Simulation summary

- PdPt6In (P4/mmm): r2SCAN plasma frequency 5.52 eV, RMS Fermi velocity 4.09 ×10⁵ m/s, ρλ 7.29 ×10⁻¹⁶ Ω m², lowest free-carrier plasma energy 5.35 eV, maximum plasma frequency 5.60 eV, product of resistivity and electron mean free path along the most favourable axis 7.17 ×10⁻¹⁶ Ω m²
- Ba₂Pd₆GaP (R3̄m): r2SCAN plasma frequency 0.82 eV, RMS Fermi velocity 2.25 ×10⁵ m/s, ρλ 199 ×10⁻¹⁶ Ω m², lowest free-carrier plasma energy 0.71 eV, maximum plasma frequency 0.88 eV, product of resistivity and electron mean free path along the most favourable axis 181 ×10⁻¹⁶ Ω m²
- Y₆Pt₂Sn (Immm): r2SCAN plasma frequency 1.50 eV, RMS Fermi velocity 1.83 ×10⁵ m/s, ρλ 44.1 ×10⁻¹⁶ Ω m², lowest free-carrier plasma energy 1.38 eV, maximum plasma frequency 1.61 eV, product of resistivity and electron mean free path along the most favourable axis 36.5 ×10⁻¹⁶ Ω m²
- Sc3Mo2Ge4 (Pnma): r2SCAN plasma frequency 2.04 eV, RMS Fermi velocity 2.09 ×10⁵ m/s, ρλ 27.2 ×10⁻¹⁶ Ω m², lowest free-carrier plasma energy 1.50 eV, maximum plasma frequency 2.46 eV, product of resistivity and electron mean free path along the most favourable axis 19.6 ×10⁻¹⁶ Ω m²